InPO4 (I41/amd) by DFT (PBEsol) → zero-frequency electronic refractive index (directional average) 1.864, optical birefringence (extraordinary minus ordinary) 0.072; vs lab value: InPO4 (orthorhombic, Cmcm): refractive index = 1.608 (least principal value)
Zn5S2Te3 (I-4m2) by SCAN+rVV10 → harmonic average of the effective mass of holes over crystal directions 0.276 m_0